DFT results

Crystal & Space group & Theory & Result \\
\hline
β-tin Si & I4$_1$/amd & DFT (PBEsol) & softest optical mode frequency at q = 0 (negative if unstable) 118.7 cm^-1 \\
BGaK$_2$O$_4$ & F$\bar{4}$3m & SCAN & computed VBM–CBM gap 4.15 eV \\